Computed values

We ran DFT (PBEsol) on a sulfur atom occupying an oxygen lattice site (next to 2 Al and 1 Ru) in Al1 O4 Ru1 [P2_1/c] (substituted fraction x = 1/24) and found that its density of states within about 0.4 eV of the Fermi level is 0.568 states/eV per atom, its spin polarisation near the Fermi level is -10.47 %, its net spin moment of the cell is 2.475 μB and its largest spin moment on one atom is 0.508 μB.

When the (11-20) face of Al1 N1 Zr2 [R-3m] (film thickness 8.0 Å) is calculated with DFT (r2SCAN), the surface energy is 1.92 J/m².

We ran SevenNet-l3i5 (machine-learned potential) on a neutral Y interstitial in YH2Cl [P6/mmm] (32-atom cell, from the pure elements) and found that its formation energy is -0.35 eV.

When Ba1 O6 Ta4 [P4/mmm] is calculated with hybrid DFT (HSE06), the density of states within about 0.4 eV of the Fermi level is 0.141 states/eV per atom.

When Ge3 Sc1 Si3 Y1 [C2/m] is calculated with hybrid DFT (HSE06), the theoretical band gap is 0.00 eV.

When Br2 Cd1 F1 K1 [P2_1/m] is calculated with SevenNet-0+D3(BJ) (machine-learned potential), the shear modulus (Hill average) is 3.97 GPa, the Young's modulus (Hill average) is 10.94 GPa, the highest zone-centre vibration of the computed cell is 338.7 cm⁻¹, the Poisson's ratio (Hill average) is 0.376, the longitudinal speed of sound in a polycrystal is 2.260 km/s and the transverse speed of sound in a polycrystal is 1.008 km/s.

When a calcium atom occupying a sodium lattice site (next to 4 F and 2 H) in F3 H1 Na4 [Pm-3m] (substituted fraction x = 1/16) is calculated with v2-sregTM, the theoretical widest gap near the Fermi level is 5.051 eV and the theoretical gap between filled and empty levels is 0.000 eV.

When the (110) face of Ir5 Sc4 Ti1 [P4/mmm] (film thickness 6.5 Å) is calculated with DFT (LDA), the density of states within about 0.2 eV of the Fermi level is 0.683 states/eV per atom.

When Cd4 Hg1 S1 Se4 [Imm2] is calculated with DFT (r2SCAN), the volume is 28.3 Å³ per atom.

When Hg1 S1 Te4 Zn4 [Imm2] is calculated with SOGGA, the mean electron effective mass is 0.06 electron masses.

When Si substituting for Ga (site 2 of 2) in InGa4Te7 [Pmn21] (1 in 8) is calculated with hybrid DFT (HSE06) (remark: doubtful: the run may have ended in a false, metastable or unconverged electronic or spin state), the substitution energy is 0.58 eV.

When Sn substituting for Y in M-YTaO4 [C2/c] (1 in 4) is calculated with mBJ, the net spin moment of the cell is 1 μB and the largest spin moment on one atom is 0.499 μB.

When Cu5Ge [C2/m] is calculated with SevenNet-0 (machine-learned potential), the shear modulus (Hill average) is 22.99 GPa, the Young's modulus (Hill average) is 65.07 GPa, the Poisson's ratio (Hill average) is 0.415, the longitudinal speed of sound in a polycrystal is 4.264 km/s, the transverse speed of sound in a polycrystal is 1.627 km/s and the elastic Debye temperature is 237.1 K.

When Co1 Pt1 Si4 Ti1 W1 [Cm] is calculated with DFT (r2SCAN), the density is 8.919 g/cm³, the mean distance to the nearest neighbour is 2.404 Å, the lattice constant a is 9.968 Å, the lattice constant b is 6.299 Å, the lattice constant c is 8.669 Å and the β of the conventional cell is 125.1 °.

We ran PBEsol+SOC on a chromium atom occupying a silicon lattice site in Ag4 O4 Si1 [P4_2/n] (substituted fraction x = 1/4) and found that its net spin moment of the cell is 1.999 μB, its largest spin moment on one atom is 1.522 μB and its largest orbital moment on one atom, in size is 0.024 μB.

When ordered P2Se1.5S1.5 [P2_1] is calculated with PBEsol+D3, the theoretical band gap is 2.08 eV.

When a neutral missing scandium atom (11-fold site) in Cu1 Sc6 Te2 [P-62m] (calculated in a cell of 27 atoms) is calculated with hybrid DFT (HSE06), the density of states within about 0.4 eV of the Fermi level is 0.763 states/eV per atom.

When a manganese atom occupying a copper lattice site in Al2 Cu1 O4 [I4_1/amd] (substituted fraction x = 1/4) is calculated with DFT (r2SCAN) (remark: doubtful: it includes the strain energy of another functional's geometry), the substitution energy is -3.06 eV.

When the (11-20) face of Bi1 I1 Sr2 [R-3m] (film thickness 9.7 Å) is calculated with HSEsol, the theoretical smallest direct gap is 1.248 eV.

We ran DFT (r2SCAN) on Ca3 In4 Mg1 [P4/mmm] and found that its density of states within about 0.2 eV of the Fermi level is 0.336 states/eV per atom.

We ran DFT (r2SCAN) on the (010) face of beta-NaGaO2 (film thickness 3.6 Å) and found that its electron affinity is 2.86 eV.

When Cs2Mg2Zn6AsP5 [Fmm2] is calculated with DFT (LDA) (remark: doubtful: it includes the strain energy of another functional's geometry), the formation energy is -0.36 eV per atom.

We ran DFT (r2SCAN) on neutral gallium on the indium site (site 3 of 3) in ordered In0.375Ga0.625Sb [Pmm2] (32-atom cell, μi = μi(pure element)) and found that its formation energy is -0.04 eV.

When a two-dimensional structure of Sb1 Se1 [C2/m] (2L) is calculated with HSE06+D3(BJ) (remark: doubtful), the electron affinity is 4.66 eV.

We ran HSEsol on the (110) face of Al1 Au1 Ta2 [P4mm] (film thickness 10.1 Å) (remark: doubtful: it includes the strain energy of another functional's geometry) and found that its surface energy is 2.24 J/m².

We ran hybrid DFT (HSE06) on a neutral missing gallium atom (site 1 of 2) in ordered In0.75Ga0.25P [R3m] (48-atom cell, μi = μi(pure element)) (remark: doubtful: it includes the strain energy of another functional's geometry) and found that its formation energy is 5.31 eV.

When the (010) surface of YAsSe [Pnma] (7.7 Å film) is calculated with vdW-DF, the theoretical band gap is 0.31 eV.

We ran hybrid DFT (HSE06) on a neutral missing hafnium atom (site 2 of 3) in Hf3 N6 Ti2 Zr1 [P1] (calculated in a cell of 36 atoms) and found that its density of states within about 0.4 eV of the Fermi level is 0.239 states/eV per atom.

When the (110) face of Ag1 B1 Se2 [I-42d] (film thickness 4.0 Å) is calculated with hybrid DFT (HSE06), the mean distance to the nearest neighbour is 2.101 Å, the distance between the film's outermost nuclei is 3.429 Å and the shortest distance between two atoms is 1.925 Å.

We ran DFT (PBEsol) on a tin atom occupying an antimony lattice site (site 7 of 8) in ordered In0.75Al0.25Sb [Cm] (substituted fraction x = 1/16) and found that its substitution energy is 0.68 eV.

We ran DFT (PBEsol) on the (110) face of C2 N3 Zr5 [I4/mmm] (film thickness 9.2 Å) and found that its density of states within about 0.2 eV of the Fermi level is 0.220 states/eV per atom.

When Ga4 Mo1 V1 Zr1 [I-4m2] is calculated with DFT (PBEsol), the volume is 15.4 Å³ per atom.